1. Ga6ScLa (P4/mmm), In_{Ga} (next to 8 Ga and 4 La), 1 in 24: DFT-PBEsol density of states within about 0.4 eV of the Fermi level 0.444 states/eV per atom
2. Mo3K2As3 (P-6m2), As_{Mo}× (site 1 of 2), 32-atom cell: DFT-r2SCAN density of states within about 0.4 eV of the Fermi level 0.489 states/eV per atom
3. SnNi2BaSb (P4/nmm), V_{Sb}×, 30-atom cell: optB88-vdW density of states within about 0.4 eV of the Fermi level 0.623 states/eV per atom
4. Sn7Nb10 (P-31m): HISS density of states within about 0.4 eV of the Fermi level 0.462 states/eV per atom